Formula, Symmetry, System, Method, Remark, Result
gas-phase reaction InEt3 + NH3 → InEt2(NH2) + C2H6, -, -, ωB97M(2)//PBE0-D3(BJ), not checked against measurements, "reaction enthalpy change, ΔH_rxn (298 K) -57.5 kJ mol⁻¹"
amorphous In-Zn oxide (In:Zn = 5:1), -, "O atom (bonded to 3 In and 1 Zn; 3.51 Å from the defect) at interstitial H (charge -1; as a hydroxyl; nearest metals In at 2.7 Å, In at 2.8 Å, In at 2.8 Å, In at 2.8 Å and In at 2.9 Å)", r²SCAN, "such values missed their lab check; a learned potential made the glass; metals trap two of the electrons, and in HSE06 such forms are almost never as stable as charge +1; includes a lasting rearrangement of the glass", ¹⁷O quadrupolar coupling constant C_Q 2.08 MHz; EFG asymmetry parameter η 0.82
"TiN(111) with 1 ML O on the next N sites, H on 1/3 of the O, and adsorbed NH2", -, "coverage 1.08 per nm², reacted: NH3 (with H from the surface, unbound)", rev-vdW-DF2, not checked against measurements; an idealized termination; other products may be lower, "ΔE_ads, reactive, from the gas phase (exothermic < 0) -3.51 eV"
gas-phase reaction Co(CO)3(NO) → Co(CO)2(NO) + CO, -, -, a collision-limit estimate on ωB97M(2)//PBE0-D3(BJ) with Lindemann falloff, not checked against measurements; far from the other functionals, upper-limit log10 k (k in s⁻¹) at 300 °C with 100 Pa of N2 as bath gas -5.6
Ru, P63/mmc, "free-standing 0.7 nm thick (10-10) film, 6 atomic layers, both faces Ru-terminated and cut 0.78 Å above the next layer, with 8.7 N atoms/nm² adsorbed in an ordered layer on the top face, 300 K, current along [1-210]", PBEsol on rescaled r2SCAN geometries, not checked against measurements; functionals differ widely on its moments, width-normalised Sharvin conductance G_Sh/W 11.2 G₀/nm; ballistic Landauer conductance per cross-sectional area G/A 1.24 ×10¹⁵ S/m²; ballistic conductance per unit area relative to bulk 0.845; fraction of bulk conductivity at the same constant scattering time 0.570; majority-spin fraction of the ballistic conductance 50 %; ballistic conductance ratio G/G_clean (same crystallographic direction) 0.661
zincblende AlN with 8.33% Y cation substitution, -, "fully relaxed Al44Y4N48 supercell, one special quasi-random structure", GGA-PBEsol, not checked against measurements, energy relative to the wurtzite-type (B4) structure 83.6 meV per formula unit
surface reaction NH2(a) → NH(a) + H(a) on Ir(211) at a pre-existing NH coverage of 9.1 nm⁻², -, simulation cell of 1.09 nm² in the surface plane, rev-vdW-DF2, "the layer rearranges into a higher form than its reference, and a lower one may exist", "nitrogen-hydrogen distance in the activated complex (bond being broken) 1.68 angstrom; ν_imag of the transition state (magnitude, slab frozen) 707 cm^-1; Q_ads^TS (Bader, net) -0.44 e; E_ZPE(TS) − E_ZPE(IS) -0.22 eV"
the gas-phase ion-pair formation e⁻ + RhF2(NH2) → RhF2⁻ + NH2⁺ + e⁻, -, -, PBE0-D3(BJ)//ωB97X-D3(BJ), not checked against measurements; a ground state's spin is unsure, thermochemical threshold at 0 K 10.56 eV
electron-induced loss of a singly charged hydrogen cation from gas-phase SbHF2 leaving neutral SbF2 and 2 free electrons, -, -, r2SCAN-D4//ωB97X-D3(BJ), not checked against measurements, thermochemical threshold at 0 K 16.23 eV
uncovered TiN(100) compared with amorphous Al2O3 having an OH density of 7.2 nm⁻², -, "initial uptake of bis(cyclopentadienyl)dihydridomolybdenum after the inhibitor (dimethylamino)trimethylsilane (100 Pa; a layer with a one-molecule gap in each cell wherever it stays), 10 Pa precursor partial pressure", transition-state theory on optB88-vdW//r2SCAN+rVV10 (no better than guessing on published processes), "r2SCAN+rVV10 missed its lab check on sticking probabilities; first steps on ideal surfaces, not a film's selectivity; one patch of a glass that a learned potential made; the slab has a lower form; this approach missed its lab check on selectivity", log₁₀ of the uptake-rate ratio of TiN(100) to Al2O3 at 150 °C 17.2
rs-ZnO with 8.33 cation% Sr, -, "fully relaxed Zn44Sr4O48 supercell, one special quasi-random structure", GGA-PBEsol, the same calculation in r2SCAN+rVV10 missed its lab check, energy relative to the wurtzite-type (B4) structure 205.7 meV per formula unit
non-crystalline Si4O5N2, -, "reaction Si-O + NH3 → Si-NH2 + H-O of one molecule with one Si-O bond, one representative site, d(Si–O) = 1.62 Å, ∠Si–O–Si = 124°, attacked Si bound to 3 O + 1 N, leaving O to 2 Si", r2SCAN+rVV10, a learned potential made the glass; the attacked bond doesn't fully break, change in zero-point energy from the isolated gas molecule and empty glass to the transition state 0.10 eV